Simulation summary

We ran PBEsol on As4 Ga2 In6 P1 Sb3 (Fmm2) and found that its energy of mixing from In3GaAs2Sb2 and In3GaAs2P2 in the Pmm2 structure is 3.205 meV/atom.